Crystal	Symmetry	System	Theory	Result
(101̄0)-oriented CdPbSe₂ surface	P6₃mc	7.3 Å thick film	r²SCAN	electron affinity 3.71 eV
ordered FeS₀.₅Se₀.₅	P4mm	-	PBEsol+DMFT	largest lasting moment of a d shell in the paramagnet 0.347 μB; largest instantaneous moment of a d shell 1.840 μB; mass enhancement of the quasiparticles 1.551
Pd4PtNiGe3	P1	-	optB88-vdW	density of states within about 0.4 eV of the Fermi level 0.269 states/eV per atom
PtSe₂Te₂Zr	P3̄m1	neutral missing selenium atom (VSe), 24-atom simulation cell	mBEEF	density of states within about 0.4 eV of the Fermi level 0.356 states/eV per atom